reaction Rh(cod)(Cp)* → Rh(cyclo[CH2CH2CHCHCH2CHCHCH])(Cp)* + H* on Rh(111) precovered with 5.7 NH per nm², 1.57 nm² cell, cod: 1,5-cyclooctadiene
functional: harmonic transition-state theory on RPBE//rev-vdW-DF2
remark: may be too fast, as any rise to the separated fragments isn't counted; the reactant is unbound in this method, so this means little
log10 of the forward rate constant in s⁻¹ (200 °C): -5.4
log10 of the forward rate constant in s⁻¹ (300 °C): -2.2
log10 of the forward rate constant in s⁻¹ (400 °C): 0.1

W–ligand bond cleavage in W(CH₃C(CH₂)(CH₃)N)((CH₃)₃CN)* yielding W((CH₃)₃CN)* + CH₃C(CH₂)(CH₃)N* on W(110)
functional: harmonic transition-state theory on optB88-vdW//rev-vdW-DF2
remark: the same calculation in rev-vdW-DF2 missed its lab check on barriers; a ligand is bound by another atom than usual
log10 of the forward rate constant in s⁻¹ (200 °C): 6.5
log10 of the forward rate constant in s⁻¹ (300 °C): 7.9
log10 of the forward rate constant in s⁻¹ (400 °C): 8.9

reaction Al(C2H5)(acac)* → Al(acac)* + C2H5* on Al/Ir-terminated IrAl(110), acac: acetylacetonate
functional: harmonic transition-state theory on optB88-vdW//rev-vdW-DF2
remark: the same calculation in rev-vdW-DF2 missed its lab check on barriers
log10 of the forward rate constant in s⁻¹ (200 °C): 5.5
log10 of the forward rate constant in s⁻¹ (300 °C): 7.2
log10 of the forward rate constant in s⁻¹ (400 °C): 8.4
log10 of the backward rate constant in s⁻¹ (300 °C, per site at unit coverages): 6.2

the reaction NH2* → NH* + H* on Si-terminated IrSi(011) (axes b < a < c)
functional: harmonic transition-state theory on optB88-vdW//rev-vdW-DF2
remark: the same calculation in rev-vdW-DF2 missed its lab check on barriers
log10 of the forward rate constant in s⁻¹ (200 °C): -4.6
log10 of the forward rate constant in s⁻¹ (300 °C): -1.7
log10 of the forward rate constant in s⁻¹ (400 °C): 0.3
log10 of the backward rate constant in s⁻¹ (300 °C, per site at unit coverages): 8.7

the reaction SiBr2I* → SiBr2* + I* on Si-terminated C49-TiSi2(021) (axes a < c < b)
functional: harmonic transition-state theory on rev-vdW-DF2
remark: this method missed its lab check on barriers; the surface itself rearranges; a bond is so stretched that an adsorbate may be little more than its pieces; a lower path, on which other bonds change too, may exist; the barrier may be far too high, as the path may not begin at the reactant's lowest pose
log10 of the forward rate constant in s⁻¹ (200 °C): 7.8
log10 of the forward rate constant in s⁻¹ (300 °C): 8.8
log10 of the forward rate constant in s⁻¹ (400 °C): 9.4

Al(CH₃)₃* dissociation into Al(CH₃)₂* and CH₃* on F-precovered Mo(110) (7.1 F/nm²), lateral cell area: 1.12 nm²
functional: harmonic transition-state theory on optB88-vdW//rev-vdW-DF2
remark: the same calculation in rev-vdW-DF2 missed its lab check on clean surfaces' barriers; the layer rearranges into a higher form than its reference, and a lower one may exist; no saddle, as the path falls straight to the products; may be too fast, as any rise to the separated fragments isn't counted
log10 of the forward rate constant in s⁻¹ (200 °C): 12.4
log10 of the forward rate constant in s⁻¹ (300 °C): 12.6
log10 of the forward rate constant in s⁻¹ (400 °C): 12.7
log10 of the reaction probability per collision from the gas (300 °C, if the layer doesn't block it): 0.0

elementary step CH₃OH* + * → CH₃O* + H* on Mo₅Si₃(110) with Si termination
functional: harmonic transition-state theory on rev-vdW-DF2
remark: this method missed its lab check on barriers
log10 of the forward rate constant in s⁻¹ (200 °C): 10.0
log10 of the forward rate constant in s⁻¹ (300 °C): 10.5
log10 of the forward rate constant in s⁻¹ (400 °C): 10.8
log10 of the backward rate constant in s⁻¹ (300 °C, per site at unit coverages): -0.4
log10 of the reaction probability per collision from the gas (300 °C): -1.2

reaction Ru(CH2CHCH2)(cod)* → Ru(CH2CHCH2)* + cod* on Ru(0001), cod: 1,5-cyclooctadiene
functional: harmonic transition-state theory on optB88-vdW//rev-vdW-DF2
remark: the same calculation in rev-vdW-DF2 missed its lab check on barriers; only an estimate, as no saddle converged
log10 of the forward rate constant in s⁻¹ (200 °C): 0.4
log10 of the forward rate constant in s⁻¹ (300 °C): 3.1
log10 of the forward rate constant in s⁻¹ (400 °C): 4.9
log10 of the backward rate constant in s⁻¹ (300 °C, per site at unit coverages): 0.3

elementary step Al(CH₃)₂Cl₂* → Al(CH₃)₂Cl* + Cl* at the Al/Co-terminated (110) surface of CoAl
functional: harmonic transition-state theory on optB88-vdW//rev-vdW-DF2
remark: the same calculation in rev-vdW-DF2 missed its lab check on barriers; a bond is so stretched that an adsorbate may be little more than its pieces; a pose with a barely broken bond is lower
log10 of the forward rate constant in s⁻¹ (200 °C): 10.9
log10 of the forward rate constant in s⁻¹ (300 °C): 11.3
log10 of the forward rate constant in s⁻¹ (400 °C): 11.5

the reaction CNH2* → CNH* + H* on Ni/Si-terminated NiSi(111)
functional: harmonic transition-state theory on rev-vdW-DF2
remark: this method missed its lab check on barriers
log10 of the forward rate constant in s⁻¹ (200 °C): 6.7
log10 of the forward rate constant in s⁻¹ (300 °C): 7.8
log10 of the forward rate constant in s⁻¹ (400 °C): 8.7
log10 of the backward rate constant in s⁻¹ (300 °C, per site at unit coverages): 4.1

the reaction SiClI3* → SiI3* + Cl* on Si-terminated Mo3Si(110)
functional: harmonic transition-state theory on rev-vdW-DF2
remark: this method missed its lab check on barriers; only an estimate, as no saddle converged; further bonds break past the saddle
log10 of the forward rate constant in s⁻¹ (200 °C): 7.4
log10 of the forward rate constant in s⁻¹ (300 °C): 8.4
log10 of the forward rate constant in s⁻¹ (400 °C): 9.2
log10 of the backward rate constant in s⁻¹ (300 °C, per site at unit coverages): 6.2
log10 of the reaction probability per collision from the gas (300 °C): 0.0

the reaction IrCl* + H* → Ir* + HCl* on Ir(111)
functional: harmonic transition-state theory on RPBE//rev-vdW-DF2
remark: only an estimate, as no saddle converged
log10 of the forward rate constant in s⁻¹ (200 °C, per site at unit coverages): -9.3
log10 of the forward rate constant in s⁻¹ (300 °C, per site at unit coverages): -5.1
log10 of the forward rate constant in s⁻¹ (400 °C, per site at unit coverages): -2.1
log10 of the backward rate constant in s⁻¹ (300 °C, per site at unit coverages): 13.1